First-principles data

Within ωB97M-V//PBE0-D3(BJ), the gas-phase reaction SeH(iBu) → SeH + iBu is found to have a bond-breaking enthalpy at 298 K of 259.9 kJ/mol, a reaction Gibbs free energy at 298 K and 1 bar of 213 kJ/mol, a reaction Gibbs free energy at 500 K and 1 bar of 181 kJ/mol and a reaction Gibbs free energy at 700 K and 1 bar of 148 kJ/mol.
Within r²SCAN, a Ga atom (bonded to 5 O; 3.99 Å from the defect) at an O vacancy holding one H (charge -1; as H on metal; the missing O was bonded to 3 Ga; nearest metals Ga at 1.6 Å, Ga at 1.6 Å, Ga at 2.1 Å, Ga at 3.3 Å and Ga at 3.4 Å) in amorphous-phase Ga2O3 (remark: such values missed their lab check; a learned potential made the glass; metals trap two of the electrons, and in HSE06 such forms are almost never as stable as charge +1) is found to have a ⁷¹Ga NMR quadrupolar coupling parameter C_Q of 13.8 MHz and an asymmetry parameter of the nuclear quadrupole interaction of 0.32.